Calculated properties

crystal; symmetry; method; result
(102)-oriented chalcopyrite-type ZGP surface; -; r²SCAN+rVV10; surface energy per unit area 1.08 J/m^2
tetragonal WMn4Ge4; I4/m; r2SCAN; volume per atom 16.3 Å³/atom